When LaGeBi in Cmcm (face: (0 1 0), rich: Bi) is calculated with r2SCAN+rVV10, the E_surf of the energetically preferred (010) termination in the Bi-rich limit is 0.68 J m⁻².
When Zr3CBi in Cmcm (face: (0 1 0), rich: Bi) is calculated with r2SCAN+rVV10, the E_surf of the energetically preferred (010) termination in the Bi-rich limit is 0.59 J m⁻² and the work function Φ of the lowest-energy (010) surface termination at the Bi-rich limit is 4.53 eV.